α-quartz SiO2(10-10) with 7.6 vicinal silanols per nm², etch step (*O)3SiF + HF(g) + NH3(g) → (*O)2SiF2 + *OH + NH3(g) (HF breaking the Si-O back bond, with NH3 as the proton's relay), 1.31 nm² surface cell | HSE06-D3(BJ)//r2SCAN+rVV10 (remark: the reference surface relaxed to a lower form) | theoretical band gap of the thin slab before the reaction step, including surface states: 7.34 eV | highest occupied level of the slab relative to the vacuum level before reaction: -9.11 eV | energy of the lowest unoccupied state of the initial slab, referenced to vacuum: -1.77 eV | theoretical band gap E_g of the thin slab after reaction (surface states included, any gas-phase product removed): 7.25 eV | E_HOMO − E_vac of the slab (after the step, any gaseous product desorbed): -9.26 eV | E_LUMO − E_vac of the slab (after the step, any gaseous product desorbed): -2.01 eV
Si(001)-2×1 topped by a layer of Ge and otherwise clean, reaction AsH* → As* + H* (decomposition of an adsorbed fragment; the group's H moves to a surface Ge atom that is bonded to its site) bridging neighbouring atoms of two dimers in one row (Ge and Ge), 2.36 nm² supercell | HSE06-D3(BJ)//r2SCAN+rVV10 (remark: its electronic state is in doubt; its k-points omit Γ, so the gap may be too wide) | theoretical post-reaction bandgap of the thin slab with surface states included and the products still adsorbed: 0.50 eV
Ge(111), with one H on each top Ge atom, etch step (*Ge)GeH2F + HCl(g) → *GeH + GeH2ClF(g) (HCl breaking the last Ge-Ge back bond), 1.25 nm² cell | r2SCAN+rVV10 (remark: its k-points omit Γ, so the gap may be too wide) | theoretical band gap of the thin slab before the reaction step, including surface states: 1.49 eV | theoretical electronic band gap of the thin slab in the transition structure, with surface states included: 1.49 eV | theoretical band gap E_g of the thin slab after reaction (surface states included, any gas-phase product removed): 1.49 eV
F/H-terminated GaN(10-10) (one F per surface Ga, one H per surface N), etch step *Ga + *NH + HF(g) + HF(g) → *Ga-F + *NH-H + HF(g) (HF splitting its H-F bond over Ga and NH, with a second HF as the proton's relay), 0.99 nm² surface cell | HSE06-D3(BJ)//r2SCAN+rVV10 | theoretical band gap of the thin slab before the reaction step, including surface states: 3.85 eV | highest occupied level of the slab relative to the vacuum level before reaction: -8.71 eV | energy of the lowest unoccupied state of the initial slab, referenced to vacuum: -4.86 eV
β-Si3N4(0001) with NH2 and NH coverages of 6.0 and 6.0 nm⁻², etch step (*N)2(*NH)SiCl + Cl2(g) → (*N)(*NH)SiCl2 + *NCl (Cl2 breaking the Si-N back bond (to *N)), 1.50 nm² surface cell | HSE06-D3(BJ)//r2SCAN+rVV10 | theoretical band gap of the thin slab before the reaction step, including surface states: 4.36 eV | highest occupied level of the slab relative to the vacuum level before reaction: -5.13 eV | energy of the lowest unoccupied state of the initial slab, referenced to vacuum: -0.77 eV | theoretical bandgap of the thin slab with surface states in the adsorbed-product configuration: 4.40 eV
bare TiO2 anatase (101), reaction SiH3(NiPr2) → SiH3* + NiPr2* (dissociative adsorption), 1.16 nm² supercell | HSE06-D3(BJ)//r2SCAN+rVV10 | theoretical thin-slab band gap including surface states before the reaction: 4.04 eV | highest occupied level of the slab relative to the vacuum level before the reaction: -8.58 eV | E_LUMO of the slab vs. vacuum (before the step): -4.55 eV | theoretical thin-slab band gap with surface states for the activated complex: 2.25 eV | theoretical post-reaction bandgap of the thin slab with surface states included and the products still adsorbed: 2.34 eV
bare monoclinic ZrO2(-111), etch step ClF3(g) → ClF2 (on 1 O) + F (on 1 Zr) (ClF3 breaking its Cl-F bond), 1.33 nm² cell | HSE06-D3(BJ)//r2SCAN+rVV10 | theoretical band gap of the thin slab before the reaction step, including surface states: 5.25 eV | highest occupied level of the slab relative to the vacuum level before reaction: -7.57 eV | energy of the lowest unoccupied state of the initial slab, referenced to vacuum: -2.32 eV
clean GaSb(110), etch step Br2(g) → 2 Br (each on 1 Ga) (Br2 breaking its Br-Br bond), 1.58 nm² surface cell | HSE06-D3(BJ)//r2SCAN+rVV10 (remark: its electronic state is in doubt; its k-points omit Γ, so the gap may be too wide) | theoretical bandgap of the thin slab with surface states in the adsorbed-product configuration: 0.31 eV
F-Si(100) surface (2×1, 1 F on each dimer atom), etch step (*O)(*Si)(*SiF)SiF + F2(g) → (*O)(*SiF)SiF2 + *SiF (F2 breaking the Si-Si back bond; O inserted in one of its back bonds), 1.18 nm² surface cell | HSE06-D3(BJ)//r2SCAN+rVV10 (remark: its k-points omit Γ, so the gap may be too wide) | theoretical band gap of the thin slab before the reaction step, including surface states: 2.10 eV | highest occupied level of the slab relative to the vacuum level before reaction: -7.22 eV | energy of the lowest unoccupied state of the initial slab, referenced to vacuum: -5.11 eV | theoretical band gap E_g of the thin slab after reaction (surface states included, any gas-phase product removed): 2.07 eV | E_HOMO − E_vac of the slab (after the step, any gaseous product desorbed): -7.22 eV | E_LUMO − E_vac of the slab (after the step, any gaseous product desorbed): -5.15 eV
hydroxylated α-Al2O3(0001), with 15.3 bridging OH per nm², reaction O-Zr(NMe2)3* + H2O → O-Zr(NMe2)2(OH)* + HNMe2 (co-reactant's ligand exchange; following O-H* + Zr(NMe2)4 → O-Zr(NMe2)3* + HNMe2; the grafted Zr is bonded to one O and two OH of the surface), 1.37 nm² cell | HSE06-D3(BJ)//r2SCAN+rVV10 | theoretical thin-slab band gap including surface states before the reaction: 4.15 eV | highest occupied level of the slab relative to the vacuum level before the reaction: -5.13 eV | E_LUMO of the slab vs. vacuum (before the step): -0.98 eV | theoretical band gap of the thin slab after the reaction step (surface states included, any gas-phase product removed): 4.42 eV | E_HOMO − E_vac of the slab after the reaction step with any gaseous product removed: -5.47 eV | vacuum-referenced LUMO level of the slab after the step and desorption of any gaseous product: -1.05 eV
clean rutile SnO2(110) surface, etch step NF3(g) → 2 F (each on 1 Sn) + NF (on 1 O) (NF3 breaking its N-F bond), 1.29 nm² surface cell | HSE06-D3(BJ)//r2SCAN+rVV10 (remark: sensitive to the slab's thickness) | theoretical band gap of the thin slab before the reaction step, including surface states: 2.39 eV | highest occupied level of the slab relative to the vacuum level before reaction: -8.66 eV | energy of the lowest unoccupied state of the initial slab, referenced to vacuum: -6.28 eV | theoretical electronic band gap of the thin slab in the transition structure, with surface states included: 2.44 eV | theoretical bandgap of the thin slab with surface states in the adsorbed-product configuration: 2.35 eV
hydrogen-covered Si(001) (2×1 reconstruction, lateral strain −3.0%), neutral Ga atom on Si's site, 2.22 nm² supercell | HSE06-D3(BJ)//r2SCAN+rVV10 (remark: its electronic state is in doubt; its k-points omit Γ, so the gap may be too wide) | theoretical slab energy gap with gallium in the top atomic layer: 0.45 eV | E_HOMO (vs. vacuum), Ga in the first atomic layer: -5.21 eV | vacuum-aligned LUMO of the slab with gallium in the top atomic layer: -4.76 eV | theoretical slab band gap including surface states, Ga in the second atomic layer: 0.27 eV | E_HOMO (vs. vacuum), Ga in the first subsurface atomic layer: -5.11 eV | LUMO of the slab with Ga in the second atomic layer vs. vacuum: -4.84 eV